wurtzite GaN (P63mc), Cd on Ga's site next to Zn on Ga's site, charge 0, spin 1, about C1 symmetry, nucleus: Ga with 4 N at 1.90 to 1.95 Å, 3.36 Å from the atom with the most spin / DD-PBE0 on HSE06 geometries / quadrupole coupling eQVzz/h of ⁶⁹Ga: 15.9 MHz / net spin on the atom (in its Voronoi cell): -0.004 electrons